formula	symmetry	theory	volume [Å³ per atom]
KLi2Bi	Pmmn	PBEsol+D3	27